DFT (PBE) run on CaLiAs (P6̄2m, No. 189) finished: density = 3.203 g/cm³, mean distance to the nearest neighbour = 2.839 Å, lattice constant a = 7.167 Å, lattice constant c = 4.263 Å, mean distance from the Li site to its 12 nearest neighbours = 3.077 Å
DFT (PBE) run on YGaAlN₃ (Cm, No. 8), Cm ordered phase, 29% dissimilar pairs finished: density = 4.809 g/cm³, mean distance to the nearest neighbour = 1.987 Å, lattice constant a = 5.859 Å, lattice constant b = 10.26 Å, lattice constant c = 10.46 Å, β of the conventional cell = 90.00 °
DFT (PBEsol) run on Hg₂Ge (I4₁/amd, No. 141) finished: density = 11.63 g/cm³, mean distance to the nearest neighbour = 3.028 Å, lattice constant a = 5.723 Å, lattice constant c = 8.264 Å, mean distance from the Hg site to its 6 nearest neighbours = 2.882 Å
DFT (PBEsol) run on PbSiO₄ (Pmn2₁, No. 31) finished: density = 7.675 g/cm³, mean distance to the nearest neighbour = 1.892 Å, lattice constant a = 3.024 Å, lattice constant b = 9.589 Å, lattice constant c = 4.467 Å, mean distance from the Pb site to its 6 nearest neighbours = 2.144 Å